| Compound | Symmetry | Functional | Remark | Highest zone-center phonon frequency [cm⁻¹] |
|---|---|---|---|---|
| monoclinic AgSrSbS3 | P21/m | r²SCAN | has imaginary modes; without LO-TO splitting | 277 |
| CaCuF4 | I4/mcm | r²SCAN | without LO-TO splitting | 509 |
| K4Fe2O5 | P21/c | r2SCAN+U | without LO-TO splitting | 708 |
| γ-CuTi | P4/nmm | r²SCAN | without LO-TO splitting | 312 |
| orthorhombic FeOF | Pmn21 | r2SCAN+U | without LO-TO splitting | 734 |
| ZrFe4Si2 | Pnnm | r²SCAN | without LO-TO splitting | 416 |
| trigonal Ti2MnBa3O8 | P-3m1 | r2SCAN+U | has imaginary modes; without LO-TO splitting | 806 |
| hexagonal CuK5As2 | P63/mmc | r2SCAN+rVV10 | has imaginary modes; without LO-TO splitting | 287 |
| rhombohedral SmSI | R-3m | r2SCAN+rVV10 | without LO-TO splitting | 283 |
| orthorhombic InRhCa | Pnma | r²SCAN | without LO-TO splitting | 199 |
| monoclinic RuNiSrO6 | C2 | r2SCAN+U | has imaginary modes; without LO-TO splitting | 710 |
| rhombohedral SnAg4P10 | R3m | r²SCAN | without LO-TO splitting | 484 |